Computed values

(101)-oriented alpha-cristobalite SiO₂ with a silanol number of 4.9 OH/nm2 (all single silanols), reaction O-InMe(dmp)* + H2O → O-In(OH)(dmp)* + CH4 (co-reactant's ligand exchange; following O-H* + InMe2(dmp) → O-InMe(dmp)* + CH4; the grafted In is bonded to one O of the surface; dmp = 3-dimethylaminopropyl), 1.63 nm² surface cell
functional: transition-state theory on RPBE//r²SCAN+rVV10
remark: r2SCAN+rVV10 missed its lab check on barriers
log10 reaction rate (s⁻¹ per free site, from the gas, 1 Torr, 100 °C): -10.8
log10 reaction rate (s⁻¹ per free site, from the gas, 1 Torr, 200 °C): -8.3
log10 reaction rate (s⁻¹ per free site, from the gas, 1 Torr, 300 °C): -6.6
log10 reaction rate (s⁻¹ per free site, from the gas, 1 Torr, 400 °C): -5.5
log10 of the rate constant (s⁻¹) for reaction from the adsorbed state at 100 °C: -3.2
log10 of the rate constant (s⁻¹) for reaction from the adsorbed state at 200 °C: 0.0

bixbyite-structure Y₂O₃(111) after fluorination, 9.3 F·nm⁻², etch step *YF3 + HF(g) → *YF3-F + H (on 1 O), where F is shared with Y (HF splitting its H-F bond), 1.94 nm² supercell
functional: transition-state theory on rev-vdW-DF2//r²SCAN+rVV10
remark: not checked against measurements; the surface has many forms, and lower ones may exist
log10 reaction rate (s⁻¹ per free site, from gas, 1 Torr, 250 °C): 0.0
log10 reaction rate (s⁻¹ per free site, from gas, 1 Torr, 600 °C): 1.1
log10 of the rate constant in s⁻¹ for reaction from the adsorbed state at 25 °C: -4.8
log10 of the rate constant in s⁻¹ for reaction from the adsorbed state at 250 °C: 2.8
log10 of the rate constant in s⁻¹ for reaction from the adsorbed state at 600 °C: 6.9

otherwise Cl-terminated Si(001)-(2×1), reaction GeH3SiH3(g) → GeH2SiH3* + H* (dissociative adsorption) at the two atoms of one dimer (bare Si and bare Si), 2.36 nm² surface cell
functional: transition-state theory on RPBE//r²SCAN+rVV10
remark: r2SCAN+rVV10 missed its lab check on barriers
log10 reaction rate (s⁻¹ per free site, from the gas, 1 Torr, 400 °C): -1.1
log10 reaction rate (s⁻¹ per free site, from the gas, 1 Torr, 600 °C): -0.4
log10 reaction rate (s⁻¹ per free site, from the gas, 1 Torr, 800 °C): 0.0
log10 reaction rate (s⁻¹ per free site, from the gas, 1 Torr, 1000 °C): 0.3

Ge(111), with one Br on each top Ge atom, etch step Cl2(g) → Cl (on a further Br) + Cl (on a further Ge), with the surface's Ge-Br parted, which frees BrCl (the first reaction of Cl2 near the Ge-Ge back bond of (*Ge)3GeBr), 1.25 nm² cell
functional: transition-state theory on rev-vdW-DF2//r²SCAN+rVV10
remark: r2SCAN+rVV10 missed its lab check on barriers; another bond may react more easily
log10 of the rate per empty site in s⁻¹ for gas-phase reactant at 1 Torr crossing the barrier at 25 °C: -26.3
log10 of the rate per empty site in s⁻¹ for gas-phase reactant at 1 Torr crossing the barrier at 250 °C: -13.8
log10 of the rate per empty site in s⁻¹ for gas-phase reactant at 1 Torr crossing the barrier at 600 °C: -7.0
log10 of the rate constant (s⁻¹) from the adsorbed state at 25 °C: -19.1
log10 of the rate constant (s⁻¹) from the adsorbed state at 250 °C: -5.8

amorphous Si3N4 with 4.3 NH2 and 4.3 NH per nm², etch step (*N)2(*NH)Si(OH) + H2O(g) → (*N)(*NH)Si(OH)2 + *NH (H2O breaking the Si-N back bond (to *N)), at the Si that starts bonded to O at 1.64, N at 1.71, N at 1.79 and N at 1.86 Å, whose 1.86 Å bond breaks, 1.16 nm² cell
functional: transition-state theory on RPBE//r²SCAN+rVV10
remark: r2SCAN+rVV10 missed its lab check on barriers; a higher saddle may lie on the way; its edge-sharing tetrahedra may be unusually reactive; one patch of a glass that a learned potential made; one site of one small amorphous model; the surface is metastable, as it has a lower form
log10 reaction rate (s⁻¹ per free site, from gas, 1 Torr, 250 °C): -12.5
log10 reaction rate (s⁻¹ per free site, from gas, 1 Torr, 600 °C): -6.7
log10 of the rate constant in s⁻¹ for reaction from the adsorbed state at 25 °C: -17.8
log10 of the rate constant in s⁻¹ for reaction from the adsorbed state at 250 °C: -5.0
log10 of the rate constant in s⁻¹ for reaction from the adsorbed state at 600 °C: 1.7

hydroxylated rutile SnO₂(110) (4.7 terminal OH nm⁻², 4.7 bridging OH nm⁻²), reaction OH* + NH3 → NH2* + H2O (surface group's replacement), surface cell area 1.29 nm²
functional: transition-state theory on RPBE//r²SCAN+rVV10
remark: not checked against measurements; sensitive to the slab's thickness
base-10 logarithm of the per-site rate (s⁻¹, per free site) of barrier crossing from the gas at 1 Torr and 100 °C: -28.6
base-10 logarithm of the per-site rate (s⁻¹, per free site) of barrier crossing from the gas at 1 Torr and 200 °C: -22.1
base-10 logarithm of the per-site rate (s⁻¹, per free site) of barrier crossing from the gas at 1 Torr and 300 °C: -17.9
base-10 logarithm of the per-site rate (s⁻¹, per free site) of barrier crossing from the gas at 1 Torr and 400 °C: -15.0
log10 of the rate constant in s⁻¹ from the adsorbed state at 100 °C: -19.9

(2×1) Si₀.₅Ge₀.₅(100) with one hydrogen atom chemisorbed on each atom of the surface dimers, etch step (*Ge)2(*SiH)Ge• + CCl4(g) → (*Ge)2(*SiH)GeCl + CCl3(g) (the dangling bond taking Cl from CCl4), 1.22 nm² supercell
functional: transition-state theory on HSE06-D3(BJ)//r²SCAN+rVV10 with a ωB97M-V cluster correction
remark: r2SCAN+rVV10 missed its lab check on barriers; one random arrangement of the alloy; semilocal DFT tends to lower or remove radicals' barriers
log10 reaction rate (s⁻¹ per free site, from gas, 1 Torr, 25 °C): 2.9
log10 reaction rate (s⁻¹ per free site, from gas, 1 Torr, 250 °C): 2.7
log10 reaction rate (s⁻¹ per free site, from gas, 1 Torr, 600 °C): 2.7
log10 of the rate constant in s⁻¹ for reaction from the adsorbed state at 25 °C: 9.3
log10 of the rate constant in s⁻¹ for reaction from the adsorbed state at 250 °C: 10.8
log10 of the rate constant in s⁻¹ for reaction from the adsorbed state at 600 °C: 11.6

clean GaAs(110), reaction Bi(CH3)3(g) → Bi(CH3)2* + CH3* (dissociative adsorption; Bi(CH3)2 goes to the As atom and CH3 to the Ga atom) at two bonded surface atoms (bare Ga and bare As), 1.35 nm² cell
functional: transition-state theory on RPBE//r²SCAN+rVV10
remark: r2SCAN+rVV10 missed its lab check on barriers
base-10 logarithm of the per-site rate (s⁻¹, per free site) of barrier crossing from the gas at 1 Torr and 400 °C: -9.5
base-10 logarithm of the per-site rate (s⁻¹, per free site) of barrier crossing from the gas at 1 Torr and 550 °C: -7.6
base-10 logarithm of the per-site rate (s⁻¹, per free site) of barrier crossing from the gas at 1 Torr and 700 °C: -6.3

4H-SiC(0001), with one H on each top Si atom, etch step (*C)3Si• + CHF3(g) → (*C)3SiF + CHF2(g) (the dangling bond taking F from CHF3), 0.98 nm² cell
functional: transition-state theory on rev-vdW-DF2//r²SCAN+rVV10
remark: r2SCAN+rVV10 missed its lab check on barriers; on the hexagonally stacked one of this polytype's two terraces; semilocal DFT tends to lower or remove radicals' barriers
log10 reaction rate (s⁻¹ per free site, from gas, 1 Torr, 25 °C): -8.4
log10 reaction rate (s⁻¹ per free site, from gas, 1 Torr, 250 °C): -3.6
log10 reaction rate (s⁻¹ per free site, from gas, 1 Torr, 600 °C): -0.7
log10 of the rate constant in s⁻¹ for reaction from the adsorbed state at 25 °C: 0.0

Ge(001) surface with a 2×1 surface unit cell and H termination, reaction Ge2H6(g) + H* → GeH3* + GeH4(g) (exchange with a surface group; the molecule's Ge atom gives one of its own H atoms to the leaving group, and takes the surface's) at a surface Sn atom next to Ge, surface cell area 2.56 nm²
functional: transition-state theory on ωB97M-V//r²SCAN+rVV10 with a CCSD(T) cluster correction
remark: not checked against measurements; a lower path may exist
base-10 logarithm of the per-site rate (s⁻¹, per free site) of barrier crossing from the gas at 1 Torr and 300 °C: -9.0
base-10 logarithm of the per-site rate (s⁻¹, per free site) of barrier crossing from the gas at 1 Torr and 400 °C: -7.2
base-10 logarithm of the per-site rate (s⁻¹, per free site) of barrier crossing from the gas at 1 Torr and 500 °C: -5.8
log10 of the rate constant in s⁻¹ from the adsorbed state at 300 °C: -1.6
log10 of the rate constant in s⁻¹ from the adsorbed state at 400 °C: 0.7
log10 of the rate constant in s⁻¹ from the adsorbed state at 500 °C: 2.4

monolayer WS2, etch step O3(g) → O (on 1 S) + O2 (near the surface, with no covalent bond to it) (O3 breaking its O-O bond), 1.39 nm² cell
functional: transition-state theory on RPBE//r²SCAN+rVV10
remark: not checked against measurements; a spin crossing wasn't calculated
log10 of the rate per empty site in s⁻¹ for gas-phase reactant at 1 Torr crossing the barrier at 25 °C: -12.4
log10 of the rate per empty site in s⁻¹ for gas-phase reactant at 1 Torr crossing the barrier at 250 °C: -5.8
log10 of the rate per empty site in s⁻¹ for gas-phase reactant at 1 Torr crossing the barrier at 600 °C: -2.1

hydroxylated (1̄11) surface of monoclinic HfO₂, bearing 2.3 terminal and 2.3 bridging OH groups per square nanometre, reaction O-Ti(OiPr)3* + H2O → O-Ti(OH)(OiPr)2* + iPrOH (co-reactant's ligand exchange; following O-H* + Ti(OiPr)4 → O-Ti(OiPr)3* + iPrOH; the grafted Ti is bonded to two O of the surface), surface cell area 1.31 nm²
functional: transition-state theory on rev-vdW-DF2//r²SCAN+rVV10
remark: r2SCAN+rVV10 missed its lab check on barriers; the barrier may be largely the molecule's release from another site
base-10 logarithm of the per-site rate (s⁻¹, per free site) of barrier crossing from the gas at 1 Torr and 300 °C: -1.4
base-10 logarithm of the per-site rate (s⁻¹, per free site) of barrier crossing from the gas at 1 Torr and 400 °C: -0.9
log10 of the rate constant in s⁻¹ from the adsorbed state at 100 °C: -6.1
log10 of the rate constant in s⁻¹ from the adsorbed state at 200 °C: -2.1
log10 of the rate constant in s⁻¹ from the adsorbed state at 300 °C: 0.4
log10 of the rate constant in s⁻¹ from the adsorbed state at 400 °C: 2.3

fluorinated (010)-oriented beta-phase Ga₂O₃, fluorine areal density 11.6×10¹⁴ cm⁻², ligand transfer F* + PCl3 → Cl* + PFCl2, which hands Cl to a top Ga atom (originally bonded to 3 F and 2 O), surface unit cell of 1.37 nm²
functional: transition-state theory on ωB97M-V//r²SCAN+rVV10
remark: r2SCAN+rVV10 missed its lab check on barriers; the surface is metastable, as it has a lower form
log10 of the rate per empty site in s⁻¹ for gas-phase reactant at 1 Torr crossing the barrier at 150 °C: 1.3
log10 of the rate per empty site in s⁻¹ for gas-phase reactant at 1 Torr crossing the barrier at 250 °C: 1.2
log10 of the rate per empty site in s⁻¹ for gas-phase reactant at 1 Torr crossing the barrier at 350 °C: 1.2
log10 of the rate constant (s⁻¹) from the adsorbed state at 150 °C: 4.0
log10 of the rate constant (s⁻¹) from the adsorbed state at 250 °C: 5.7
log10 of the rate constant (s⁻¹) from the adsorbed state at 350 °C: 6.8

uncovered amorphous InGaZnO₄ surface, etch step CHF3(g) → CHF2 (on 1 O) + F (on 1 Ga), with the surface's O-Ga parted (CHF3 breaking its C-F bond), surface unit cell of 1.16 nm²
functional: transition-state theory on HSE06-D3(BJ)//r²SCAN+rVV10
remark: not checked against measurements; a lower path may exist; one patch of a glass that a learned potential made
log10 of the rate per empty site in s⁻¹ for gas-phase reactant at 1 Torr crossing the barrier at 25 °C: -24.6
log10 of the rate per empty site in s⁻¹ for gas-phase reactant at 1 Torr crossing the barrier at 250 °C: -13.0
log10 of the rate per empty site in s⁻¹ for gas-phase reactant at 1 Torr crossing the barrier at 600 °C: -6.6
log10 of the rate constant (s⁻¹) from the adsorbed state at 25 °C: -23.4
log10 of the rate constant (s⁻¹) from the adsorbed state at 250 °C: -7.8
log10 of the rate constant (s⁻¹) from the adsorbed state at 600 °C: 0.6

H/InN(0001), with the reaction site excluded from the H coverage, reaction NH3(g) + C2H5* → NH2* + C2H6(g) (exchange with a surface group; the molecule's H atom bonds to the surface group's C atom, and the rest of the molecule stays on the surface) at a surface In atom, θ_H = 0.75 ML, neighbouring In site occupied by H, cell area 1.30 nm²
functional: transition-state theory on RPBE//r²SCAN+rVV10
remark: not checked against measurements
base-10 logarithm of the per-site rate (s⁻¹, per free site) of barrier crossing from the gas at 1 Torr and 400 °C: -0.9
base-10 logarithm of the per-site rate (s⁻¹, per free site) of barrier crossing from the gas at 1 Torr and 550 °C: -0.3
base-10 logarithm of the per-site rate (s⁻¹, per free site) of barrier crossing from the gas at 1 Torr and 700 °C: 0.1
log10 of the rate constant in s⁻¹ from the adsorbed state at 400 °C: 2.9
log10 of the rate constant in s⁻¹ from the adsorbed state at 550 °C: 4.5
log10 of the rate constant in s⁻¹ from the adsorbed state at 700 °C: 5.7

β-ZrF₄(1̄11) surface, ligand transfer F* + SiCl3(CH3) → Cl* + SiFCl2(CH3), which hands Cl to a top Zr atom (originally bonded to 6 F), surface unit cell of 1.80 nm²
functional: transition-state theory on r²SCAN+rVV10
remark: this method missed its lab check on barriers
log10 of the rate per empty site in s⁻¹ for gas-phase reactant at 1 Torr crossing the barrier at 150 °C: -4.9
log10 of the rate per empty site in s⁻¹ for gas-phase reactant at 1 Torr crossing the barrier at 250 °C: -3.9
log10 of the rate per empty site in s⁻¹ for gas-phase reactant at 1 Torr crossing the barrier at 350 °C: -3.2
log10 of the rate constant (s⁻¹) from the adsorbed state at 150 °C: 0.1
log10 of the rate constant (s⁻¹) from the adsorbed state at 250 °C: 2.3
log10 of the rate constant (s⁻¹) from the adsorbed state at 350 °C: 3.8

bare TiO₂-terminated tetragonal SrTiO₃(001), etch step CH2F2(g) → CH2F (on 1 O and 1 Ti) + F (on 1 Ti) (CH2F2 breaking its C-F bond), surface unit cell of 1.21 nm²
functional: transition-state theory on r²SCAN+rVV10
remark: not checked against measurements
log10 of the rate per empty site in s⁻¹ for gas-phase reactant at 1 Torr crossing the barrier at 25 °C: -10.2
log10 of the rate per empty site in s⁻¹ for gas-phase reactant at 1 Torr crossing the barrier at 250 °C: -5.4
log10 of the rate per empty site in s⁻¹ for gas-phase reactant at 1 Torr crossing the barrier at 600 °C: -2.6
log10 of the rate constant (s⁻¹) from the adsorbed state at 25 °C: -9.3
log10 of the rate constant (s⁻¹) from the adsorbed state at 250 °C: 0.0
log10 of the rate constant (s⁻¹) from the adsorbed state at 600 °C: 5.0

bare wurtzite ZnO(10-10), reaction H2 → H* + H* (dissociative adsorption), 1.34 nm² cell
functional: transition-state theory on r²SCAN+rVV10
remark: this method missed its lab check on barriers
log10 reaction rate (s⁻¹ per free site, from the gas, 1 Torr, 100 °C): 3.7
log10 reaction rate (s⁻¹ per free site, from the gas, 1 Torr, 200 °C): 3.6
log10 reaction rate (s⁻¹ per free site, from the gas, 1 Torr, 300 °C): 3.6
log10 reaction rate (s⁻¹ per free site, from the gas, 1 Torr, 400 °C): 3.5
log10 of the rate constant (s⁻¹) for reaction from the adsorbed state at 100 °C: 9.9

(0001) surface of α-Al₂O₃, hydroxylated with 5.1 terminal and 5.1 bridging OH per nm², reaction O-H* + WF6 → O-WF5* + HF (first ligand exchange), 1.37 nm² surface cell
functional: transition-state theory on rev-vdW-DF2//r²SCAN+rVV10
remark: r2SCAN+rVV10 missed its lab check on barriers; a lower path may exist
log10 reaction rate (s⁻¹ per free site, from the gas, 1 Torr, 100 °C): 1.1
log10 reaction rate (s⁻¹ per free site, from the gas, 1 Torr, 200 °C): 1.0
log10 reaction rate (s⁻¹ per free site, from the gas, 1 Torr, 300 °C): 0.9
log10 reaction rate (s⁻¹ per free site, from the gas, 1 Torr, 400 °C): 0.9
log10 of the rate constant (s⁻¹) for reaction from the adsorbed state at 100 °C: 4.0
log10 of the rate constant (s⁻¹) for reaction from the adsorbed state at 200 °C: 5.9

otherwise adsorbate-free GaP(001) in the 2×4 mixed-dimer structure, reaction AsH3(g) + CH3* → AsH2* + CH4(g) (exchange with a surface group; the molecule's H atom bonds to the surface group's C atom, and the rest of the molecule stays on the surface) at a surface Ga atom, adjacent P-H group, surface supercell of 2.36 nm²
functional: transition-state theory on ωB97M-V//r²SCAN+rVV10
remark: not checked against measurements; the barrier may be largely the molecule's release from another site
base-10 logarithm of the per-site rate (s⁻¹, per free site) of barrier crossing from the gas at 1 Torr and 400 °C: -9.4
base-10 logarithm of the per-site rate (s⁻¹, per free site) of barrier crossing from the gas at 1 Torr and 550 °C: -7.3
base-10 logarithm of the per-site rate (s⁻¹, per free site) of barrier crossing from the gas at 1 Torr and 700 °C: -5.8
log10 of the rate constant in s⁻¹ from the adsorbed state at 400 °C: -3.0
log10 of the rate constant in s⁻¹ from the adsorbed state at 550 °C: -0.4
log10 of the rate constant in s⁻¹ from the adsorbed state at 700 °C: 1.5

clean InAs(110), reaction Zn(CH3)2(g) → ZnCH3* + CH3* (dissociative adsorption; ZnCH3 goes to the As atom and CH3 to the In atom) at two bonded surface atoms (bare In and bare As), 1.57 nm² cell
functional: transition-state theory on rev-vdW-DF2//r²SCAN+rVV10
remark: r2SCAN+rVV10 missed its lab check on barriers
base-10 logarithm of the per-site rate (s⁻¹, per free site) of barrier crossing from the gas at 1 Torr and 400 °C: 2.5
base-10 logarithm of the per-site rate (s⁻¹, per free site) of barrier crossing from the gas at 1 Torr and 550 °C: 2.4
base-10 logarithm of the per-site rate (s⁻¹, per free site) of barrier crossing from the gas at 1 Torr and 700 °C: 2.4
log10 of the rate constant in s⁻¹ from the adsorbed state at 400 °C: 9.9
log10 of the rate constant in s⁻¹ from the adsorbed state at 550 °C: 10.4
log10 of the rate constant in s⁻¹ from the adsorbed state at 700 °C: 10.8

pristine (101̄0) facet of AlN, reaction AsH3(g) → AsH2* + H* (dissociative adsorption; AsH2 goes to the Al atom and H to the N atom) at two bonded surface atoms (bare Al and bare N), 1.23 nm² surface cell
functional: transition-state theory on rev-vdW-DF2//r²SCAN+rVV10
remark: r2SCAN+rVV10 missed its lab check on barriers
log10 reaction rate (s⁻¹ per free site, from the gas, 1 Torr, 1100 °C): 3.9
log10 reaction rate (s⁻¹ per free site, from the gas, 1 Torr, 1350 °C): 4.0
log10 reaction rate (s⁻¹ per free site, from the gas, 1 Torr, 1600 °C): 4.1
log10 of the rate constant (s⁻¹) for reaction from the adsorbed state at 1100 °C: 11.2
log10 of the rate constant (s⁻¹) for reaction from the adsorbed state at 1350 °C: 11.7
log10 of the rate constant (s⁻¹) for reaction from the adsorbed state at 1600 °C: 12.0

glassy HfF₄, ligand transfer F* + HBr → Br* + HF, which hands Br to a top Hf atom (originally bonded to 6 F), surface unit cell of 1.39 nm²
functional: transition-state theory on r²SCAN+rVV10
remark: this method missed its lab check on barriers; one site of one small amorphous model; the products lie above the transition state
log10 of the rate per empty site in s⁻¹ for gas-phase reactant at 1 Torr crossing the barrier at 150 °C: 4.1
log10 of the rate per empty site in s⁻¹ for gas-phase reactant at 1 Torr crossing the barrier at 250 °C: 3.8
log10 of the rate per empty site in s⁻¹ for gas-phase reactant at 1 Torr crossing the barrier at 350 °C: 3.5
log10 of the rate constant (s⁻¹) from the adsorbed state at 150 °C: 9.1
log10 of the rate constant (s⁻¹) from the adsorbed state at 250 °C: 9.8
log10 of the rate constant (s⁻¹) from the adsorbed state at 350 °C: 10.3